First-principles data

rSCAN predicts that RhGa₄ (space group No. 114) has a N(E) within ~0.2 eV of EF of 0.258 states/eV per atom.
GGA-PBEsol gives RbAuSeS2 (space group C2/c) a cell volume per atom of 26.9 Å³/atom.